Calculated properties

## fluorinated m-HfO2(-111) slab with 18.3 F atoms per nm² of surface, surface Hf atom (bonded to 3 O and 4 F, and to F of the adsorbate; 2.2 Å below the adsorbate-free surface's top heavy atom) beside intact adsorbed CHF3, at a coverage of 0.76/nm²
PBEsol ΔSCF on r2SCAN+rVV10 geometries results
remark: its lab check passed, but had no case like this; the surface is metastable, as it has a lower form; its calibration, in a metal, may not carry over; less sure for a transition metal in a compound
BE(Hf 4f7/2) relative to E_vac of the surface prior to adsorption (single-line experimental calibration): 24.36 eV

## glassy GeSe, reaction Ge-Ge + HCl → Ge-Cl + H-Ge of one molecule with one Ge-Ge bond, Ge–Ge bond of 2.59 Å selected to give a low product energy, with 2 Se and 1 Ge around the attacked Ge and 3 Se plus 1 Ge on the leaving Ge, at angles of 107°, 116° and 122° to the bond
r2SCAN+rVV10 results
remark: a learned potential made the glass; the molecule splits at another bond first
ZPE correction to the reaction energy (from the gas-phase molecule and pristine glass): 0.05 eV

## MgZnO2 in space group Pmc2₁ doped to 1.3×10²¹ cm⁻³ with In on the Mg sublattice (6.25% of sites), ordered alloy phase, periodic dopants in the neutral charge state, lattice vectors of the r2SCAN-relaxed undoped host
DFT (r2SCAN) results
remark: the same calculation in HSE06 missed its lab check
spin-orbit correction to the optical effective mass m*_opt in a rigid-band model of the pristine host at equal electron density: 0.0 %

## gaseous NbF5(NCMe), name: (acetonitrile)pentafluoroniobium
r2SCAN-D4//ωB97X-D3(BJ) results
remark: not checked against measurements; the ion may have a lower form
adiabatic electron affinity (optimised anion fragmented but still loosely held together): 1.22 eV

## a-Si2N2O with coverages of 1.7 nm⁻² for NH2, 3.4 nm⁻² for OH and 3.4 nm⁻² for NH, etch step (*N)(*O)2Si(NH2) + HCl(g) → (*O)2SiCl(NH2) + *NH (HCl breaking the Si-N back bond), cleavage of the 1.72 Å bond of the Si initially coordinated by O at 1.63 and 1.64 Å and N at 1.71 and 1.72 Å, cell area 1.18 nm²
rev-vdW-DF2//r2SCAN+rVV10 results
remark: r2SCAN+rVV10 missed its lab check on barriers; its edge-sharing tetrahedra may be unusually reactive; one patch of a glass that a learned potential made; one site of one small amorphous model; the surface is metastable, as it has a lower form
transition state energy E_TS referenced to the free reactants: 0.53 eV
reverse barrier height (from an intermediate state): 0.74 eV

## wet-chemical Si-H bond oxidation by aqueous PAA (peracetic acid) in a SiH(SiH3)(OH)-H cluster representing silicon, 3 more waters included explicitly, 1 mol dm⁻³ etchant, oxidation proceeds stepwise
ωB97M-V/SMD//B3LYP-D4 results
remark: this method missed its lab check
ΔE_elec of the product complex vs. separated reactants: -489.9 kJ/mol

## ruthenium on the Ni sublattice at the Σ3 (111)[1-10] symmetric tilt grain boundary in NiAl with the CsCl structure, 1.76 solute atoms/nm²
LAK + Landauer transport results
remark: the same calculation in r2SCAN missed its lab check on pure metals' clean boundaries; may not be converged
added area-specific resistance vs. the undoped boundary: 0.117 fΩ m²
area-normalized resistance: 0.835 fΩ m²
mean electron reflection probability: 47.4 %
specific Landauer conductance (per unit area): 0.5677 ×10¹⁵ S/m²

## non-polar orthorhombic (Pbcn) Hf0.75Zr0.25O2 with Mg on 6.25% of the cation sites and compensating vacancies on 3.12% of the O sites, stress-free, one quasi-random Hf23Zr7Mg2O62 cell
DFT (r2SCAN) results
remark: not checked against measurements
energy relative to the polar orthorhombic Pca2_1 phase: 60.1 meV per formula unit

## a-In–Ga–Zn–O with cation ratio In:Ga:Zn = 1:2:1, Ga atom (bonded to 5 O at 1.86 to 2.04 Å), non-defective cell, melt-quench realization 8
LAK on r2SCAN geometries results
remark: such values missed their lab check; a learned potential made the glass
nuclear quadrupole coupling constant C_Q of ⁷¹Ga: 9.4 MHz

## tetragonal strontium titanium oxide (space group I4/mcm), Os(Ti), charge state +2, total spin 1, approximate point group C1
hybrid DFT (HSE06) results
remark: some of the distortion may be the host's own
total oxygen spin population: 0.71 electrons
total osmium spin population: 1.25 electrons
total strontium spin population: 0.01 electrons
total titanium spin population: 0.03 electrons

## polar o-Hf0.5Zr0.5O2 with 3.12% of the cations replaced by Be and 1.56% of the O sites left vacant as compensation, ε = -2% (biaxial), (001) film, Zr16Hf15BeO63 SQS supercell, uniform P reversal, spacer and polar layers trading places
DFT (r2SCAN) results
remark: the same calculation in r2SCAN+rVV10 missed its lab check; real films switch at far lower fields
E_c (intrinsic, max. path slope, forward): 11.6 MV/cm
E_c (intrinsic, max. path slope, backward): 11.2 MV/cm

## third intermediate in the aqueous cleavage of the Hf-O bond of HfF3-OHf(OH)3 (a cluster model of HfO2) by H2O2 (keeping its O-O bond), 3 further explicit waters, etchant at 1 mol/L, a path on which the metal first binds the new group; at this point: with the bond whole and a new group other than water on the metal
ωB97M-V/SMD//B3LYP-D4 results
Hf-O Wiberg bond order (bond to the leaving group): 0.41
intrinsic atomic orbital (IAO) charge on the Hf center: 1.78 e
charge of the departing O atom in the intrinsic atomic orbital basis: -0.79 e

## HfO2-on-SiO2 dielectric stack on the (001) surface of silicon, O atom (bonded to 1 Si at 1.67 Å and 2 Hf at 2.11 to 2.27 Å; 4.7 Å from the defect's centre; 0.4 Å into the amorphous SiO2 from the SiO2/HfO2 interface nearest the channel's upper face) at an O vacancy (charge +2; 0.5 Å into the amorphous SiO2 from the SiO2/HfO2 interface nearest the channel's upper face) in a stack
hybrid DFT (HSE06) results
remark: one small model of the interface; includes a wider rearrangement of the stack; the defect has rebonded away from its first site
q_IAO(O) in the ground state: -0.86 e

## cubic vanadium monocarbide (space group Fm-3m), F(i), lowest-energy site, F kicks out C and occupies its site, F coordinated by 6 V and 4 C, host C displaced off-lattice
DFT (r2SCAN) results
remark: run without spin, though r2SCAN would give the crystal moments
shortest F-V interatomic distance: 2.17 Å
shortest F-C interatomic distance: 2.39 Å
F–vacancy distance (vacancy on the nearest ideal C site): 0.24 Å

## 4H polytype SiC(11-20), adsorbed O coverage 0.9 nm⁻² on the initially clean surface, 1.07 nm² slab cell
RPBE//r2SCAN+rVV10 results
remark: a rebuilt layer, which a real surface needn't reach; r2SCAN+rVV10 missed its lab check on level shifts; this coverage is unstable against its neighbours, or a lower structure was missed
ΔV_vac relative to the unmodified surface, referenced to the bulk-like potential in the slab interior: -0.05 eV

## Al(C2H5)3 adsorbed on the N(CH3)2-precovered Al-terminated Al3Ti(110) surface (2.9 N(CH3)2/nm²), slab cell with a surface area of 1.4 nm²
RPBE//rev-vdW-DF2 results
remark: the same calculation in rev-vdW-DF2 missed its lab check on clean surfaces; it may split as it lands
adsorption energy, with more negative values meaning stronger binding: 0.97 eV

## Si–O bond rupture in the Si(OH)3-OSi(NH2)3 cluster model of silicon oxynitride on acid hydrolysis by H3O⁺ in aqueous medium, associative pathway, 3 additional explicit waters, etchant concentration 1 mol/L
LC-ωPBE-D3(BJ)/SMD//B3LYP-D4 results
remark: this method missed its lab check
activation free energy at 25 °C (largest rise from the reactants or any earlier minimum): 98.3 kJ/mol
lg(k/s⁻¹) per bond from Eyring theory at 25 °C and c(etchant) = 1 mol/L: -4.4

## surface of dried amorphous SiO2, with exposed Si atoms under strain and 1.4 free OH per square nanometre, C atom (bonded to 2 H and 2 C; C-C 1.52 to 1.54 Å) of intact adsorbed (benzene)(1,3-cyclohexadiene)ruthenium, at a coverage of 0.69/nm²
PBEsol ΔSCF on r2SCAN+rVV10 geometries results
remark: its lab check passed, but had no case like this; one small patch, and a learned potential made the glass; the surface is metastable, as it has a lower form
BE(C 1s) relative to E_vac of the surface prior to adsorption (single-line experimental calibration): 290.86 eV

## non-crystalline Ga-Zn oxide of metal composition Ga:Zn = 2:1, O atom (bonded to 2 Ga and 1 Zn; 2.81 Å from the defect) at an O vacancy (charge 0; the missing O was bonded to 3 Ga; nearest metals Ga at 1.4 Å, Ga at 1.6 Å, Ga at 2.0 Å, Zn at 3.4 Å and Ga at 3.5 Å)
LAK on r2SCAN geometries results
remark: such values missed their lab check; a learned potential made the glass
¹⁷O NMR quadrupolar coupling parameter C_Q: 5.58 MHz

## a-In–Ga–Zn–O with cation ratio In:Ga:Zn = 2:1:3, O atom (bonded to 1 In and 2 Zn; to 1 In and 3 Zn without the defect; 3.09 Å from the defect) at an O vacancy holding two H (charge 0; as two H on metals; the missing O was bonded to 2 In and 2 Zn; nearest metals In at 2.2 Å, In at 2.2 Å, Zn at 2.4 Å, Zn at 3.1 Å and Zn at 3.1 Å)
HSE06 on r2SCAN geometries results
remark: such values missed their lab check; a learned potential made the glass
¹⁷O NMR quadrupolar coupling parameter C_Q: 5.27 MHz

## luzonite AlAs4Ga3 (space group P-43m), Ar(i), chemically ordered alloy
DFT (r2SCAN) results
shortest Ar–Al bond length, q = 0: 2.54 Å

## Zr(CH3)Br3(ads) → ZrBr3(ads) + CH3(ads) on Al-terminated ZrAl3-type ZrAl3(110)
r2SCAN+rVV10//rev-vdW-DF2 results
remark: this method puts whole depositions too far uphill
ΔE_r (each adsorbed species calculated separately): 0.56 eV

## reaction Ru(CH2CHCH2)2(cod)* → Ru(CH2CHCH2)(CH2CHCH)(cod)* + H* on Ru(0001) precovered with 7.5 O per nm², 1.59 nm² cell, cod: 1,5-cyclooctadiene
optB88-vdW//rev-vdW-DF2 results
remark: the same calculation in rev-vdW-DF2 missed its lab check on clean surfaces' barriers
activation energy from the adsorbed reactant: 0.69 eV
ΔΔE_TS (covered − clean, each vs. gas phase): 0.23 eV

## amorphous InGaZnO4 surface carrying 6.9 × 10¹⁴ OH/cm², band of the O-H stretch of hydrogen-bonded OH bonded to In and Zr (one mode per cell) at the reacting site after the step O-ZrCl3* + H2O → O-ZrCl2(OH)* + HCl (earlier: ZrCl4 binds at O-H and loses Cl as HCl), 1.2 nm² per periodic cell
r2SCAN+rVV10 results
remark: not checked against measurements; one small patch, and a learned potential made the glass; other bonds also changed, which the equation doesn't show; the product may have lower forms
absolute IR intensity A per cell (E-field perpendicular to the surface): 290 km/mol